DFT results

Calculations on Hf2O(PO4)2 (Cmce) with r²SCAN yield a net magnetization of 0.0 μB/atom.
With r2SCAN+U+rVV10, we obtain for monoclinic H1 O3 V1 (P21/c) a cell volume per atom of 10 Å3/atom.